Computed values

crystal & symmetry & theory & remark & energy of mixing from HgZn4Se4Te and HgZn4S4Te in the R3m structure [meV/atom] \\
\hline
HgZn4Se2S2Te & Pm & PBE0 & doubtful: it includes the strain energy of another functional's geometry & 5.736 \\